Calculated properties

Pt8GeSi7 in Pm, -2% uniaxial strain along [001] by DFT (PBEsol) → electronic density of states near the Fermi level (within about 0.4 eV) 0.251 states/eV per atom, E_strain 3.995 meV atom⁻¹, longitudinal stress in uniaxial tension (+) or compression (−) -4.137 GPa
Ti₃NbCo₁₂ in Cmmm, -1.5% equibiaxial strain in (010) by DFT (PBEsol) → longest Co–neighbour distance in the first coordination sphere 2.554 Å, (010) out-of-plane strain 1.027 %